Calculated properties

Crystal, Symmetry, Case, Theory, Remark, Result
amorphous-phase In₂O₃, -, "O atom (neighbours In at 2.13 Å (which has 4 O), In at 2.16 Å (6 O), In at 2.19 Å (5 O); 2.75 Å from the defect) at interstitial H (charge -1; as H on metal; nearest metals In at 1.8 Å, In at 2.0 Å, In at 3.1 Å, In at 3.2 Å and In at 3.2 Å)", HSE06 ΔSCF on r2SCAN geometries, "not checked against measurements; a learned potential made the glass; usually not the lowest form at this charge; without the cell's charged background, about 0.2 eV higher per unit of positive charge", core-level O 1s binding-energy shift (relative to its element's mean in the defect-free film) -0.74 eV
ZnTe, "F-43m, No. 216", fully relaxed (111)[-1-12] shear deformation, RPBE, -, true shear stress (at 21% shear strain) 4.09 GPa; true shear stress (at 24.5% shear strain) 4.63 GPa; true shear stress (at 28% shear strain) 4.98 GPa; true shear stress (at 29.8% shear strain) 4.97 GPa; true shear stress (at 30.6% shear strain) 4.93 GPa; true shear stress (at 31.5% shear strain) 4.73 GPa
oxidation of the Al–N bond in the AlN cluster model AlCl₂(H₂O)-NH₂ by H₂O₂ in aqueous solution, -, "3 extra explicit H2O, [etchant] = 1 M, multistep oxidation pathway", LC-ωPBE-D3(BJ)/SMD//B3LYP-D4, this method missed its lab check; includes the metal's uptake of water; the metal may hold too few waters, "Gibbs energy of the reactant complex relative to the separated reactants (25 °C) 1.2 kJ/mol; Gibbs energy of the first transition state relative to the separated reactants (Al-O forms and H transfer, 25 °C) 52.4 kJ/mol; Gibbs energy of the intermediate relative to the separated reactants (with the bond whole and a new group other than water on the metal, 25 °C) 5.6 kJ/mol; Gibbs energy of the second transition state relative to the separated reactants (N-O forms, Al-N breaks, O-O breaks and 2 H transfers, 25 °C) 187.4 kJ/mol; Gibbs energy of the product complex relative to the separated reactants (25 °C) -100.4 kJ/mol"
the gas-phase dissociative ionization e⁻ + PdCpH → PdCp + H⁺ + 2 e⁻, -, -, PBE0-D3(BJ)//ωB97X-D3(BJ), not checked against measurements; a structure keeps a stray imaginary mode, thermochemical threshold energy at 0 K 16.02 eV
an O vacancy near the interface of amorphous ZrO2 on amorphous Al2O3, -, 0.1 Å into the amorphous Al2O3 from interface 1, HISS, one site in one model; a metastable level in HSE06; the glass itself may hold the carrier; includes a wider rearrangement of the stack; a lower structure may be missing; the same calculation in HSE06 missed its lab check, transition level above valence band of amorphous ZrO2 (+2/+1) 5.33 eV
periclase (MgO), -, "Na substitutional on Mg, charge 0, spin 1/2, about Cs symmetry, nucleus: O with 5 Mg at 2.02 to 2.12 Å and 1 Na at 2.21 Å, 3.09 Å from the atom with the most spin, mean of 2 alike", HSE06 hybrid DFT, "HSE06, which gave the structure, may spread the hole too far; its structure isn't quite that of the measured centre", principal ¹⁷O hyperfine value (smallest in size) 4.24 MHz; principal ¹⁷O hyperfine value (middle in size) 4.26 MHz; principal ¹⁷O hyperfine value (largest in size) -15.4 MHz; core-polarization part of the isotropic ¹⁷O hyperfine coupling 5.41 MHz
amorphous 3:2:1 indium-gallium-zinc oxide, -, "O atom (bonded to 1 In, 1 Ga and 2 Zn; 2.87 Å from the defect) at an O vacancy holding one H (charge +1; as H on metal; the missing O was bonded to 1 In, 1 Ga and 2 Zn; nearest metals Ga at 1.9 Å, Zn at 2.3 Å, In at 2.5 Å, Zn at 2.6 Å and Ga at 3.2 Å)", LAK on r2SCAN geometries, such values missed their lab check; a learned potential made the glass; includes a lasting rearrangement of the glass, quadrupole coupling C_Q of ¹⁷O -1.94 MHz
"monolayer of In₂SSe₂ adopting the α-In₂Se₃ structure, layer sequence Se–In–Se–In–S from top to bottom", -, "polar form taken as the one with the 4-coordinated metal below, here a different polar stacking, AbBaC, at that form's lattice constant", DFT-LDA, not checked against measurements, energy relative to the polar form 6.49 meV per 5-atom cell
amorphous InGaZnO4, -, "Zn atom (bonded to 6 O; 3.83 Å from the defect) at an O vacancy with one H 2.4 Å away (charge -1; as H on metal; the missing O was bonded to 3 In and 1 Ga; the metals nearest to the vacant site are Ga at 1.4 Å, In at 1.9 Å, In at 2.1 Å, In at 2.5 Å and Ga at 3.4 Å)", r2SCAN meta-GGA, "such values missed their lab check; a learned potential made the glass; it may ionize in a larger cell; metals trap two of the electrons, and in HSE06 such forms are almost never as stable as charge +1", quadrupole coupling C_Q of ⁶⁷Zn 16.2 MHz; field-gradient asymmetry η 0.35
the reactant complex of the gas-phase ligand exchange TaH(CH3O)4 + AlH3 → TaH2(CH3O)3 + AlH2(CH3O), -, singlet, ωB97M-V//ωB97X-D3(BJ), not checked against measurements, enthalpy at 298 K relative to the separated reactants -129.1 kJ/mol
(111)-oriented CaF₂ surface, -, "reaction Ca* + F* + C2H6(g) → Ca(C2H5)* + HF(g) at a top Ca atom (originally bonded to 7 F), surface unit cell of 1.52 nm²", r2SCAN+rVV10, not checked against measurements, reaction energy of the ligand's uptake 3.34 eV
amorphous 2:1:1 indium-gallium-zinc oxide, -, "O atom (of a hydroxyl; neighbours Ga at 1.91 Å (which has 5 O), Zn at 2.15 Å (4 O); H at 0.977 Å; 0.98 Å from the defect) at interstitial H (charge -1; as a hydroxyl; nearest metals Ga at 2.4 Å, In at 2.5 Å, Ga at 2.7 Å, Zn at 2.7 Å and In at 2.7 Å)", LAK on r2SCAN geometries, "such values missed their lab check; a learned potential made the glass; metals trap two of the electrons, and in HSE06 such forms are almost never as stable as charge +1; includes a lasting rearrangement of the glass", quadrupole coupling C_Q of ¹⁷O -5.72 MHz; field-gradient asymmetry η 0.62
"adsorption structure of BH₃ on unterminated cubic TaN(100), distorted", -, "intact molecule, surface coverage 0.65 nm^-2", vdW-DF2, "the same calculation in r2SCAN+rVV10 missed its lab check; the clean slab has a lower form in this method; the thin slab distorts; the surface is metastable, as it has a lower form", adsorption energy (against half a free B2H6 molecule) -1.23 eV
"SiMe2Cl2 adsorbed on Si(111), with one H on each top Si atom", -, "intact molecule, surface coverage 0.87 nm^-2", RPBE-D3//r2SCAN+rVV10, not checked against measurements, adsorption energy (negative if bound) -0.30 eV
adsorbate-free anatase TiO₂(101), -, "ordered monolayer of the thiol C7H8S (R-SH → RS* + H*, R = benzyl, H* on a surface anion), packing density 3.45 molecules/nm², 2 per supercell", r2SCAN+rVV10 on rev-vdW-DF2 geometries, "this kind of calculation missed its lab check; such changes were mostly too negative; protons moved, so the layer isn't quite the equation's product", "change in work function on coating (the step in the vacuum level, with no band bending) -1.52 eV"
"MFM capacitor at V = 0 (film: Pca21 Hf₀.₅Zr₀.₅O₂ (001), both electrodes: W (110))", -, "8 cation planes thick, ordered alloy, bcc W strained to fit the film, abrupt single-domain model, polarization counted from cubic fluorite, with Hf in place of all the outermost cations at its top interface, polarized toward the top interface, at the interface that the polarization points away from", r2SCAN+rVV10, not checked against measurements, areal density of contacts from the film's O to the electrode's W 18.9 per nm²; shortest length of contacts from the film's O to the electrode's W 2.06 Å; mean length of contacts from the film's O to the electrode's W 2.18 Å; areal density of contacts from the film's Zr to the electrode's W 13.9 per nm²; shortest length of contacts from the film's Zr to the electrode's W 2.94 Å; mean length of contacts from the film's Zr to the electrode's W 3.42 Å
amorphous 2:1:3 indium-gallium-zinc oxide, -, "O atom (bonded to 3 In and 1 Zn; 2.61 Å from the defect) at interstitial H (charge -1; as H on metal; nearest metals Zn at 1.7 Å, Zn at 1.8 Å, Zn at 1.9 Å, Ga at 3.5 Å and In at 3.5 Å)", LAK on r2SCAN geometries, such values missed their lab check; a learned potential made the glass; usually not the lowest form at this charge; includes a lasting rearrangement of the glass, quadrupole coupling C_Q of ¹⁷O 1.60 MHz
SiO2 on Si3N4, -, Si atom (bonded to 3 O at 1.65 to 1.67 Å and 1 Si at 2.38 Å; 1.4 Å from the defect's centre; 1.6 Å into the amorphous SiO2 from the interface) at an O vacancy (charge 0; 0.4 Å into the amorphous SiO2 from the interface) in a stack, HSE06 ΔSCF, atoms' shifts narrowly missed their lab check; one small model of the interface; the frozen core made Si's shifts 12% too large in test molecules, core-level Si 2p binding-energy shift (relative to the same atom without the defect) -0.78 eV
HfB2, P6/mmm, "Ir migration by the vacancy mechanism, on Hf's site, paired with a vacancy of Hf, rich limits set by the pure elements or spontaneous vacancies, ignoring other compounds", RPBE on r2SCAN geometries, the same calculation in r2SCAN missed its lab check; may not be converged with the cell's size; diffusion in real samples may be far faster, activation energy of diffusion with equilibrium vacancies (Hf-rich) 8.59 eV; activation energy of diffusion with equilibrium vacancies (B-rich) 5.66 eV
"H-covered Si₀.₅Ge₀.₅(100) surface (2×1, 1 H on each dimer atom)", -, "etch step (*Ge)(*Si)(*SiH)GeH + H(g) → (*Ge)(*Si)GeH2 + *SiH• (H• breaking the Ge-Si dimer bond, from the Ge side), at a site with one Ge that starts bonded to H at 1.54, Si at 2.40, Si at 2.46 and Ge at 2.44 Å, whose 2.46 Å bond breaks, 1.22 nm² cell", r2SCAN+rVV10, not checked against measurements; one random arrangement of the alloy, reaction energy (from the separated reactants to the product) -1.20 eV
clean Au(111), -, "ordered monolayer of the phosphonic acid C6H7O3P (R-PO(OH)2 → RPO3* + H2, R = phenyl), packing density 3.43 molecules/nm², 1 per supercell", BEEF-vdW on rev-vdW-DF2 geometries, this kind of calculation missed its lab check; such changes were mostly too negative; without the herringbone reconstruction, change in work function on coating 0.06 eV
amorphous Ga2O3, -, "O atom (bonded to 3 Ga; 3.91 Å from the defect) at interstitial H (charge +1; as a hydroxyl; nearest metals Ga at 2.3 Å, Ga at 2.3 Å, Ga at 2.5 Å, Ga at 2.5 Å and Ga at 3.1 Å)", LAK on r2SCAN geometries, such values missed their lab check; a learned potential made the glass, quadrupole coupling C_Q of ¹⁷O 4.10 MHz
a free-standing (111) film of 6 cation layers cut from polar orthorhombic (Pca21) ZrO2, -, "polar axis c, with 1 × (OH⁻ added on the positive face and H⁺ added on the negative face), doped with 1 Sr for Zr and 1 O vacancy per 46 Å² cell, dopants in the outermost cation layer at the polarization's negative face", LDA on r2SCAN+rVV10 geometries, not checked against measurements; includes a lasting rearrangement of the host; sensitive to the arrangement of H, change on doping in the vacuum-level step (polarization's positive face minus polarization's negative face) 0.72 eV
"Si(001)-2×1 with an P top layer, adsorbate-free", -, "neutral In atom on Si's site, 2.36 nm² surface cell", HSE06-D3(BJ)//r2SCAN+rVV10, r2SCAN+rVV10 missed its lab check; its electronic state is in doubt, segregation energy from the ninth atomic layer to the second atomic layer (negative if favourable) -1.35 eV; segregation energy from the ninth atomic layer to the third atomic layer (between the dimer rows) (negative if favourable) -0.84 eV; segregation energy from the ninth atomic layer to the fourth atomic layer (under a dimer row) (negative if favourable) 0.31 eV